DFT results

We ran r²SCAN on Be migration by the interstitial mechanism in TiTaN2 (I41/amd) (an ordered alloy) and found that its net atomic charge of Be from Bader analysis, lowest-energy state is 1.67 e, its Be magnetic moment in the lowest-energy configuration is 0 Bohr magnetons, its ΔV$_{rel}$ (ground state) is 9.8 Å^3 and its nearest beryllium-nitrogen separation in the lowest-energy state is 1.67 Å.
We ran r²SCAN on interstitial Be in TaSi2 (P6222) and found that its Be Bader charge is 1.31 e, its local magnetic moment on Be is 0 Bohr magnetons, its Ω$_{rel}$ is 9.2 Å^3, its d$_{min}$(Be-Si) is 2.04 Å and its d$_{min}$(Be-Ta) is 2.61 Å.